Computed values

crystal & space group & system & method & remark & result \\
\hline
monoclinic HfO$_2$ & P2$_1$/c, #14 & point defect Ag$_\text{i}$ & G₀W₀@r2SCAN + r2SCAN relaxation energies & a lower state may be missing; less sure for a partly filled d or f shell; the carriers may be the host's own; the host's gap may be too narrow; not converged with the cell's size; not checked against measurements & charge-state transition level (+/2+) referenced to the VBM 1.44 eV; charge-state transition level (−/+) referenced to the VBM 4.93 eV \\
4H-SiC & P6$_3$mc, #186 & point defect Ta$_\text{Si}$, on the 2a site with 4 C neighbours at a mean 1.88 Å & r2SCAN with HSE06 band edges + a polaron self-interaction correction & spin-orbit coupling matters here, and is left out; less sure for a partly filled d or f shell; the host's gap may be too narrow & charge-state transition level (0/+) referenced to the VBM 2.34 eV; donor ionization energy (0/+) 0.80 eV \\
low quartz (SiO$_2$) & - & point defect K$_\text{i}$, net spin 1 μB at charge 0 and 0 μB at charge -1, in a metastable form at charge 0 & DFT-r2SCAN & one charge is never the lowest (negative U); this method missed its lab check & acceptor ionization energy (−/0) 4.64 eV; charge-state transition level (−/0) under the CBM 1.97 eV \\
free-standing 2H-MoS$_2$ monolayer with P replacing one S atom and a neighbouring S atom missing from the same plane & - & - & dielectric-dependent range-separated hybrid r2SCAN & such values missed their lab check & charge-state transition level (0/+) referenced to the VBM 0.12 eV; donor ionization energy (0/+) 2.63 eV; (+1/0) charge transition level relative to the vacuum level -6.54 eV; acceptor ionization energy (−/0) 1.12 eV; charge-state transition level (−/0) under the CBM 1.63 eV; (0/-1) charge transition level relative to the vacuum level -5.54 eV \\